Simulation summary

a hydrogen-like model (on r²SCAN+rVV10's band mass) gives interstitial H in Bi<sub>3</sub>O<sub>2</sub>Se<sub>3</sub> in #139 (remark: a hydrogen-like estimate) a deepest defect level measured from the nearest band edge of 0.00 eV and a donor level below the CBM of 0.00 eV.